DFT results

- tetragonal BeZnSe2 (beryllium zinc selenide) (P-4m2): LDA (remark: doubtful: it includes the strain energy of another functional's geometry) E_mix (ref. ZnSe and BeSe, both F-43m) 8.831 meV/atom